First-principles data

Formula	Symmetry	Case	Functional	Energy of filled surface states above the top of the valence band [eV]	Bulk CBM minus lowest unoccupied surface-state energy [eV]	Mean in-plane tensile surface stress [N/m]
Ca2PtO4	Pbam	(100) surface, ending in O over O and Ca	DFT-r2SCAN	0.49	0.17	-0.7
CuLuO2(11-20) slab	P6_3/mmc	outermost layer CuLuO2, subsurface CuLuO2	DFT-r2SCAN	0.33	0.24	-0.2